Sr2Ca2Mn3F14 in No. 189 / PBE+U / net magnetization: 0.24 μB/atom
Mn2FeZnC in P4/mmm, +0.8% uniaxial strain along [001] / PBE / net magnetization: 1.21 μB/atom